Simulation summary

With PBE0-D3(BJ), we obtain for gaseous [LaI3]2 a shortest La-I distance (centre to ligand) of 2.940 Å, a longest La-I distance (centre to ligand) of 3.434 Å, an intrinsic atomic orbital charge on the central La of 0.78 e, a Bader charge on the central La of 1.90 e and a distance between the two central atoms of 4.066 Å.

Calculations on gaseous LaI2(OH)⁺ (doublet, rearranged, cation of: hydroxodiiodolanthanum) with ωB97X-D3(BJ) yield a shortest La-I distance of 2.976 Å and a La-O distance of 2.073 Å.